Computed values

LiInPBr in R3m / LDA / calculated smallest direct gap 1.206 eV
IrRh₂Co₉ in P6̄2m, +0.75% biaxial strain in the (0001) plane / LDA / magnetic moment 1.29 μB per atom
PbAlGeH in P3m1, +3% uniaxial strain along [0001] / PBEsol / lattice constant a 4.198 Å / lattice constant c 4.883 Å / density 6.859 g/cm³ / mean distance to the nearest neighbour 2.116 Å / shortest distance from H to its first shell of neighbours 1.728 Å / longest distance from H to its first shell of neighbours 1.728 Å
Mg3Zn5Se8 in Pm / HSE06@PBE / calculated band gap 2.70 eV
TaMoSe₃Te, atomically thin sheet / LDA (remark: doubtful) / work function 5.66 eV
CsO in Immm, at 4 GPa / HSE06@PBE / calculated band gap 3.54 eV
TaMnFe in Amm2 / r²SCAN / density of states within about 0.4 eV of the Fermi level 0.930 states/eV per atom / spin polarisation near the Fermi level 22.79 % / largest spin moment on one atom 1.984 μB
K in Im3̄m / PBEsol / density of states within about 0.2 eV of the Fermi level 0.728 states/eV per atom / mean Fermi velocity 8.464 10⁵ m/s
B₄N₃P in Imm2 / PBE+D3(BJ) / formation energy -0.52 eV per atom
Si₅C₃ in Pm, +1% uniaxial strain along [100] / PBEsol / density of states within about 0.2 eV of the Fermi level 0.146 states/eV per atom / energy relative to the unstrained cell 1.018 meV/atom / uniaxial stress, positive in tension 2.831 GPa
Ge₂P₂Te, atomically thin sheet, +1.2% biaxial strain in its plane / PW91 / work function 5.05 eV
MgCdZn₂Si₂O₈ in C2, -1% biaxial strain in the (010) plane / SCAN / calculated smallest direct gap 3.254 eV
TaWO4 in P-421m, +3% uniaxial strain along [100], other dimensions held / LAK / density of states within about 0.4 eV of the Fermi level 0.351 states/eV per atom
ZrSn₃S₈, atomically thin sheet, +1.5% uniaxial strain in its plane, at right angles to a shortest lattice vector / r²SCAN / electron affinity 5.95 eV
CdZnSSe in R3m / PET-OMat-S (machine-learned potential) (remark: without LO-TO splitting) / highest zone-center phonon 261 cm⁻¹
HfTi3N4 in P4/mmm, +1.5% biaxial strain in the (100) plane / GFN1-xTB (tight binding) / energy relative to the unstrained cell 6.056 meV/atom / mean in-plane stress, positive in tension 5.836 GPa
MgSc2N2F2 in F-43m / SevenNet-0 (machine-learned potential) / shear modulus (Hill average) 29.99 GPa / Young's modulus (Hill average) 81.52 GPa / elastic constant C11 126.2 GPa / elastic constant C12 81.58 GPa / elastic constant C44 36.58 GPa / Poisson's ratio (Hill average) 0.359
Hg₂MoO₄ in I4/mmm / WC (remark: doubtful: it includes the strain energy of another functional's geometry) / formation energy -1.10 eV per atom
NaSbO₂ in P4mm, +2% biaxial strain in the (110) plane, other dimensions held / PBEsol (remark: without LO-TO splitting) / highest zone-center phonon 417 cm⁻¹
Cd₂ZnSe₃ in I4̄m2 / SevenNet-l3i5 (machine-learned potential) / shear modulus (Hill average) 16.07 GPa / Young's modulus (Hill average) 43.39 GPa / elastic constant C11 74.41 GPa / elastic constant C12 27.82 GPa / elastic constant C13 41.83 GPa / elastic constant C33 62.05 GPa
CsLiAu₂ in P4/mmm, at 2 GPa / PBEsol+D3(BJ) / calculated band gap 0.00 eV
Ga₄Al₄As₇Sb in Pm, -2% uniaxial strain along [001] / PBEsol / longest distance from As to its first shell of neighbours 2.479 Å / mean transverse strain 0.439 %
monoclinic Li2ZrO3 in C2/c, +1% biaxial strain in the (001) plane, other dimensions held / PBE (remark: doubtful) / hole mass (harmonic mean over directions) 1.513 m_e
NaH in Fm-3m, -0.75% biaxial strain in the (001) plane / HSE06@PBE / calculated band gap 4.86 eV